First-principles data

At the HSE06 level, the oxygen vacancy in wurtzite ZnO (charge +1, spin 1/2, about C3v symmetry, nucleus: Zn with 4 O at 1.96 to 2.01 Å, 5.26 Å from the atom with the most spin, mean of 3 alike) (remark: this charge is never the stable one) shows an eQV_zz/h (⁶⁷Zn) of 7.99 MHz, a ηQ of 0.27, a spin density integrated over the atom's Voronoi cell of 0.002 electrons, a p-orbital spin population in the atom's PAW sphere of 0.001 electrons and a d contribution to the site's PAW-sphere spin magnetisation of 0.001 electrons.
At the r2SCAN on HSE06 geometries level, sulfur replacing oxygen in ZnGaInO4 in P2/m (Ga and Zn ordered in rows, charge +1, spin 1/2, on the O site with 2 Ga and 2 Zn at a mean 2.03 Å, about Cs symmetry, nucleus: Zn with 4 O at 1.91 to 2.02 Å and 1 S at 2.46 Å, 2.46 Å from the atom with the most spin) (remark: this charge is never the stable one) shows an eQV_zz/h (⁶⁷Zn) of -6.34 MHz and a spin density integrated over the atom's Voronoi cell of 0.052 electrons.